Calculated properties

Calculations on the polar Pca2₁ phase of ZrO₂ with 3.12 cat.% Sn (cell relaxed to zero stress, single Zr₃₁SnO₆₄ SQS, all units switched together through Pbcm, oxygen penetrating the cation planes) with DFT-LDA (remark: not checked against measurements) yield a switching barrier of 130.6 meV per formula unit, an energy of the reversed state relative to the start, with the dopants left in place of 0.1 meV per formula unit and a spontaneous polarization (half the charge switched along c) of 66.8 μC/cm². Calculations on magnesium-doped wurtzite ZnO (8.33% of cation sites) (zero stress, single Zn₄₄Mg₄O₄₈ SQS, lowest-energy unconstrained switching path found, 48 f.u. reversed) with r2SCAN+rVV10 (remark: not checked against measurements) yield a switching barrier of 63.4 meV per formula unit. Calculations on ZrO₂:Ba (Pca2₁, 3.12% cation-site substitution, 1.56% of O sites vacant for charge balance) ((001) layer, -3% biaxial strain, one quasi-random Zr₃₁BaO₆₃ structure, lowest polarization-inversion path found with no constraint on the path, 32 formula units) with r²SCAN (remark: not checked against measurements; the path passes a structure below both polar states) yield a switching barrier of 22.2 meV per formula unit. With GGA-PBEsol, we obtain for polar orthorhombic (Pca21) HfO2 with Si on 6.25% of the cation sites ((001) film at -2% biaxial strain, one quasi-random Hf30Si2O64 cell, lowest unconstrained path found for polarization reversal in 32 formula units) (remark: not checked against measurements; the saddle is unconfirmed) a switching barrier of 16.3 meV per formula unit. Calculations on the polar Pca2₁ phase of Hf₀.₅Zr₀.₅O₂ with 6.25 cat.% Y and 6.25 cat.% Ta (cell relaxed to zero stress, single Hf₁₄Zr₁₄Y₂Ta₂O₆₄ SQS, all units switched together through Pbcm, oxygen penetrating the cation planes) with r2SCAN+rVV10 (remark: not checked against measurements) yield a switching barrier of 143.8 meV per formula unit, an energy of the reversed state relative to the start, with the dopants left in place of 0.2 meV per formula unit and a spontaneous polarization (half the charge switched along c) of 67.4 μC/cm². Calculations on scandium-doped wurtzite AlN (16.7% of cation sites) (biaxially strained (-2%) (0001) film, single Al₄₀Sc₈N₄₈ SQS, coherent polarization reversal through the layered hexagonal phase) with GGA-PBEsol (remark: not checked against measurements) yield a switching barrier of 448.2 meV per formula unit and an energy of the reversed state relative to the start, with the dopants left in place of 1.1 meV per formula unit. Calculations on wurtzite-type Al₀.₇₅Sc₀.₂₅N containing O at 6.25% of anion sites and charge-balancing cation vacancies at 2.08% of cation sites (zero stress, single Al₃₅Sc₁₂N₄₅O₃ SQS, lowest-energy unconstrained switching path found, 48 f.u. reversed) with HSE06 on r2SCAN+rVV10 geometries (remark: not checked against measurements) yield a switching barrier of 68.8 meV per formula unit. Calculations on yttrium-doped wurtzite Al₀.₈₃Sc₀.₁₇N (16.7% of cation sites) (zero stress, single Al₃₂Sc₈Y₈N₄₈ SQS, lowest-energy unconstrained switching path found, 48 f.u. reversed) with HSE06 on r2SCAN+rVV10 geometries (remark: not checked against measurements) yield a switching barrier of 40.6 meV per formula unit. Calculations on the polar Pca2₁ phase of ZrO₂ with 6.25 cat.% Ce (Zr₃₀Ce₂O₆₄ SQS (one configuration), (001) film strained biaxially by 0%, collective polarization reversal, o-t-o path) with r²SCAN (remark: not checked against measurements) yield a switching barrier of 33.7 meV per formula unit, an energy of the reversed state relative to the start, with the dopants left in place of 2.6 meV per formula unit and a spontaneous polarization (half the charge switched along c) of 48.8 μC/cm². With r2SCAN+rVV10, we obtain for polar orthorhombic (Pca21) HfO2 with Sm on 6.25% of the cation sites and compensating vacancies on 1.56% of the O sites (stress-free, one quasi-random Hf30Sm2O63 cell, uniform polarization reversal with oxygen crossing the cation planes, through Pbcm) (remark: not checked against measurements) a switching barrier of 157.4 meV per formula unit, an energy of the reversed state relative to the start, with the dopants left in place of 4.4 meV per formula unit and a spontaneous polarization (half the charge switched along c) of 66.8 μC/cm². With r2SCAN+rVV10, we obtain for lutetium-doped wurtzite GaN (8.33% of cation sites) ((0001) layer, -3% biaxial strain, one quasi-random Ga₄₄Lu₄N₄₈ structure, lowest polarization-inversion path found with no constraint on the path, 48 formula units) (remark: not checked against measurements) a switching barrier of 117.9 meV per formula unit. Calculations on gadolinium- and scandium-doped Pca2_1 HfO₂ with the two dopants on 6.25% and 6.25% of the cation sites respectively and 3.12% of the O sites vacant for charge compensation (zero stress, single Hf₂₈Gd₂Sc₂O₆₂ SQS, lowest-energy unconstrained switching path found, 32 f.u. reversed) with GGA-PBEsol (remark: not checked against measurements) yield a switching barrier of 34.6 meV per formula unit. With HSE06 on r2SCAN+rVV10 geometries, we obtain for vacancy-compensated Be-doped wurtzite Al₀.₆₇Sc₀.₃₃N (Be on 12.5% of cation sites, vacancies on 4.17% of N sites) (zero stress, single Al₂₆Sc₁₆Be₆N₄₆ SQS, lowest-energy unconstrained switching path found, 48 f.u. reversed) (remark: not checked against measurements) a switching barrier of 42.8 meV per formula unit. With GGA-PBEsol, we obtain for polar orthorhombic (Pca21) ZrO₂ with Ta on 12.5% of the cation sites and N on 6.25% of the anion sites (fully relaxed, one Zr₂₈Ta₄O₆₀N₄ SQS, uniform switching through the tetragonal P4_2/nmc structure) (remark: not checked against measurements) a switching barrier of 48.6 meV per formula unit, an energy of the reversed state relative to the start, with the dopants left in place of 0.9 meV per formula unit and a spontaneous polarization (half the charge switched along c) of 55.0 μC/cm². With r²SCAN, we obtain for the polar Pca2₁ phase of HfO₂ with 6.25 cat.% Ce ((111) layer under equibiaxial strain of -2%, one Hf₃₀Ce₂O₆₄ special quasi-random cell, domain-wall-free switching through Pbcm with oxygen displaced across the cation layers) (remark: not checked against measurements) a switching barrier of 160.9 meV per formula unit, an energy of the reversed state relative to the start, with the dopants left in place of 6.0 meV per formula unit and a spontaneous polarization (half the charge switched along c) of 68.9 μC/cm². Calculations on polar orthorhombic (Pca21) Hf0.5Zr0.5O2 with Gd on 6.25% of the cation sites and compensating vacancies on 1.56% of the O sites ((111) film at +1% biaxial strain, one quasi-random Hf15Zr15Gd2O63 cell, uniform polarization reversal through the tetragonal structure) with GGA-PBEsol (remark: not checked against measurements; the tetragonal structure is distorted) yield a switching barrier of 43.1 meV per formula unit, an energy of the reversed state relative to the start, with the dopants left in place of 16.6 meV per formula unit and a spontaneous polarization (half the charge switched along c) of 47.0 μC/cm².